Calculated properties

diamond cubic silicon, erbium substitutional
functional: DFT (r2SCAN)
nearest-neighbour distance dNN of Er (neighbour: Si), charge +1: 2.67 Å
distance of the Er atom from the lattice site, charge +1: 1.04 Å
nearest-neighbour distance dNN of Er (neighbour: Si), charge 0: 2.68 Å
distance of the Er atom from the lattice site, charge 0: 0.97 Å
nearest-neighbour distance dNN of Er (neighbour: Si), charge -1: 2.70 Å
distance of the Er atom from the lattice site, charge -1: 0.98 Å